Simulation summary

According to vdW-DF, ZrIr$_2$Si (Cmcm) has a N(E) within ~0.2 eV of E$_F$ of 0.570 states/eV per atom.
According to vdW-DF-cx, Ge-site Sn (SnGe) (4-fold site) in Sr$_2$MgAu$_4$Ge$_3$ (C222) (substitution level 1/9) has a N(E) within ~0.4 eV of E$_F$ of 0.404 states/eV per atom.